When intermetallic TiAgAl in P63/mmc is calculated with PBEsol, the bulk modulus is 123 GPa.